gas-phase ion-pair formation e⁻ + HfI(NMe2)2 → HfI(NMe2)⁺ + NMe2⁻ + e⁻ by ωB97M-V//ωB97X-D3(BJ) (remark: not checked against measurements) → thermochemical onset at 0 K 10.00 eV
an isolated pair of neutral Re and Hg atoms, lowest electronic state found, relative to the separate atoms by scalar-relativistic CCSD(T) (remark: not checked against measurements; lacks spin-orbit coupling, which matters here) → interaction energy at a separation of 2.4 Å 1.182 eV, interaction energy at a separation of 2.6 Å 0.468 eV, interaction energy at a separation of 2.8 Å 0.154 eV
orthorhombic titanium monosilicide (TiSi) (Pnma), one O atom captured by the Ti monovacancy, 1 Si and 2 Ti around the oxygen atom by r²SCAN+rVV10 on rescaled r²SCAN geometries (remark: not checked against measurements) → interstitial O–vacancy binding energy without zero-point correction (positive = attractive) 1.03 eV, Eb(O–vacancy) for interstitial O (positive = bound, incl. r²SCAN ZPE) 1.05 eV
tetragonal copper dialuminide (CuAl2) (I4/mcm), (211) face, outer planes as cut: Cu/Cu/Al/Al at depths of 0.0/1.2/1.4/1.7 Å, axes: 6.0 × 6.0 × 4.9 Å by RPBE//rev-vdW-DF2 (remark: not checked against measurements) → work function φ 3.94 eV
Sc-doped wurtzite GaN with Sc on 37.5% of cation sites, fully relaxed Ga30Sc18N48 supercell, one special quasi-random structure by DFT (r2SCAN) → cell length a 3.320 Å, cell parameter c 5.211 Å
Y-doped wurtzite AlN with Y on 8.33% of cation sites, (0001) film, biaxial strain ε = 0%, one quasi-random cation arrangement in an Al44Y4N48 cell by r²SCAN+rVV10 → cell volume normalized per cation site 21.79 Å³, lattice parameter ratio c/a 1.586, average internal structural parameter u 0.3845, in-plane film stress, averaged over the two in-plane directions (tensile > 0) 0.0 GPa
F interstitial in amorphous In-Zn-O (In:Zn = 1:3), EF − E_CBM = 0, Δμ = 0 with respect to ½F2 by HSE06 (relaxed in HSE06) (remark: a learned potential made the glass; not checked against measurements) → standard deviation of the formation energy over sites, charge state -1 0.20 eV
hexagonal gallium mononitride, N_i defect, charge +2, spin 1/2, about C1 symmetry, nucleus: N with 1 N at 1.18 Å and 2 Ga at 2.05 Å, part of the defect, 1.18 Å from the atom with the most spin by hybrid DFT (HSE06) → a_iso(¹⁴N) -0.12 MHz, axial part b of the ¹⁴N hyperfine interaction (A∥ = a_iso + 2b) 16.3 MHz, ¹⁴N quadrupole coupling constant e²qQ/h 5.03 MHz, EFG asymmetry (Vxx − Vyy)/Vzz 0.03, atomic spin population (Voronoi partitioning) 0.251 electrons, atomic s spin population ρs (PAW sphere) 0.003 electrons
gas-phase reaction Al(CH3)3 + Si(NH2)4 → Al(NHSi(NH2)3)(CH3)2 + CH4, second reactant: a molecular model of an amino group; surface modeled: silicon nitride by PBE0-D3(BJ)//ωB97X-D3(BJ) (remark: not checked against measurements; the new group bends back onto the metal, which a surface may not allow) → 298 K reaction enthalpy -159.4 kJ mol⁻¹
gas-phase reaction W(PF3)6 → W(PF3)5 + PF3 by PBE0-D3(BJ) → W-P bond distance to the departing ligand in the reactant complex 2.346 Å, total WMBO to the leaving ligand 0.74, relaxed stretching force constant of the bond being broken 206 N/m, q_Bader(LG), reactant (LG = leaving group) -0.12 e, vertical electronic dissociation energy (unrelaxed fragments) 242 kJ mol⁻¹
cation-deficient wurtzite AlN with 2.08% of cation sites vacant to compensate Hf on 6.25% of cation sites, (0001) film, biaxial strain ε = +3%, one quasi-random cation arrangement in an Al44Hf3N48 cell by DFT (PBEsol) (remark: not checked against measurements) → cell length a 3.242 Å, cell parameter c 4.875 Å
anion-doped polar o-HfO2 with 6.25% of the anion sites occupied by N and 3.12% of the O sites vacant as charge compensation, variable-cell relaxation to zero stress, Hf32O58N4 supercell by hybrid DFT (HSE06) (remark: not checked against measurements) → computed energy band gap (counting any defect levels) 4.83 eV
two-atom system of uncharged P and Tc in free space, state: lowest found, energy reference: free atoms by scalar-relativistic LDA (remark: not checked against measurements) → interaction energy at a separation of 0.2 Å 11571.9 eV, interaction energy at a separation of 0.25 Å 7080.7 eV, interaction energy at a separation of 0.3 Å 4641.8 eV, interaction energy at a separation of 0.35 Å 3226.8 eV, interaction energy at a separation of 0.4 Å 2301.8 eV, interaction energy at a separation of 0.45 Å 1642.0 eV
otherwise clean Ge(001)-2×1 with an in-plane strain of +1.5%, reaction BH2* → BH* + H* (decomposition of an adsorbed fragment; the group's H moves to a surface Ge atom that is three or more bonds from its site, and its B atom bonds to a surface Ge atom that is bonded to its site) at the two atoms of one dimer (Ge-BH2 and Ge-H), slab model with a 2.64 nm² lateral cell by transition-state theory on HSE06-D3(BJ)//r²SCAN+rVV10 (remark: r2SCAN+rVV10 missed its lab check on barriers; the surface rearranged as it relaxed) → base-10 logarithm of the barrier-crossing rate constant in s⁻¹ at 300 °C -2.4, base-10 logarithm of the barrier-crossing rate constant in s⁻¹ at 400 °C -0.1, base-10 logarithm of the barrier-crossing rate constant in s⁻¹ at 500 °C 1.6
the reaction AlH(N(CH3)3)* → Al(N(CH3)3)* + H* on Ru(0001) by rev-vdW-DF2 (remark: this method missed its lab check) → transition-state energy relative to the adsorbed reactant 0.08 eV
gas-phase reaction Hf(MeCp)2(CH3)2 + cyclo[NHSiH2NHSiH2] → Hf(cyclo[NSiH2NHSiH2])(MeCp)(CH3)2 + MeCpH, second reactant: a molecular model of a silazane ring of two Si; surface modeled: silicon nitride; MeCpH: 1-methylcyclopentadiene by PBE0-D3(BJ)//ωB97X-D3(BJ) (remark: not checked against measurements; a structure keeps a stray imaginary mode) → 298 K reaction enthalpy 55.0 kJ mol⁻¹